DFT results

O vacancy filled by one H in amorphous Ga-Sn-Zn oxide, Ga:Sn:Zn atomic ratio 1:2:4, per-site values, averaged by HSE06 (remark: a learned potential made the glass; not checked against measurements) -> ΔEr per H, empty vacancy (charge 0) + H2(g) → filled vacancy (charge +1), Fermi level at the conduction-band minimum, negative = exothermic -0.46 eV, ΔEr per H, empty vacancy (charge +2) + H2(g) → filled vacancy (charge +1), Fermi level at the conduction-band minimum, negative = exothermic -0.89 eV
O vacancy with one H inside, in amorphous SnZnO (cation ratio Sn:Zn = 2:1), per-site values, averaged by HISS (remark: a learned potential made the glass; not checked against measurements) -> ΔEr per H, empty vacancy (charge 0) + H2(g) → filled vacancy (charge +1), Fermi level at the conduction-band minimum, negative = exothermic -0.54 eV, ΔEr per H, empty vacancy (charge +2) + H2(g) → filled vacancy (charge +1), Fermi level at the conduction-band minimum, negative = exothermic -0.83 eV